Calculations on BaPbO2 (Pmc21) with r2SCAN+D3(BJ) (remark: doubtful) yield a hole conductivity effective mass (directional harmonic mean) of 0.520 m0.

With vdW-DF3-opt1, we obtain for ZrGeSSe3 (Cmc21) a hole conductivity effective mass (directional harmonic mean) of 0.548 m0.

Calculations on NaSrAs (F-43m) with r²SCAN (remark: doubtful) yield a hole conductivity effective mass (directional harmonic mean) of 1.267 m0.

Calculations on Cr2Se2ClI (Pmm2) with revTPSS (remark: doubtful: the gap is so narrow that the bands may be inverted) yield a hole conductivity effective mass (directional harmonic mean) of 0.363 m0.

With MS2, we obtain for Cd3HgSeS3 (Amm2) a hole conductivity effective mass (directional harmonic mean) of 0.206 m0 and a ΔH_mix relative to Cd3HgS4 (Amm2) and Cd3HgSe4 (Amm2) of -1.045 meV atom⁻¹.

Calculations on Mg2Hg2TeSe3 (Pm) with LMBJ (remark: doubtful) yield a hole conductivity effective mass (directional harmonic mean) of 0.664 m0.

With r²SCAN, we obtain for YSc2N3 (Cmcm) a hole conductivity effective mass (directional harmonic mean) of 0.364 m0.

With r²SCAN, we obtain for Li12Ta3BiO16 (R3m) (remark: doubtful) a hole conductivity effective mass (directional harmonic mean) of 2.694 m0.